Computed values

SOGGA gives TaSe2 (tantalum(IV) selenide) (R-3m, rhombohedral) a near-Fermi-level density of states (DOS, window half-width ≈ 0.2 eV) of 0.549 states/eV per atom and a Fermi-surface average of v_F of 4.946 10⁵ m/s.
PBEsol gives SrSbAs (P3m1, trigonal) a near-Fermi-level density of states (DOS, window half-width ≈ 0.2 eV) of 0.221 states/eV per atom, an unscreened plasma energy averaged over polarisation directions of 2.856 eV, an ab-plane unscreened plasma frequency of 3.426 eV, a bulk resistivity × MFP, directional mean of 50.31 10⁻¹⁶ Ω m² and a resistivity–mean free path product in the basal plane of 35.71 10⁻¹⁶ Ω m².